PET-OMAD-S (machine-learned potential) run on rhombohedral Sn2Si7C in R3m, rhombohedral finished: bulk modulus B_0 = 84 GPa
PBEsol run on orthorhombic BiMnO3, (100) face, 8.4 Å film finished: E_vac − E_VBM = 4.77 eV